the gas-phase abstraction SiCl4 + H → SiCl3 + HCl was studied in PBE0-D3(BJ)//ωB97X-D3(BJ) (remark: the same calculation in ωB97M-V missed its lab check on activation energies), where its Δ‡H at 298 K (doublet PES, referenced to separated reactants) equals 61.0 kJ/mol.
Within ωB97M(2)//PBE0-D3(BJ), the gas-phase reaction AlH2(OSiMe3) → AlH + SiMe3(OH) (remark: not checked against measurements) is found to have a ΔH‡_298K for a single step of 315.0 kJ/mol.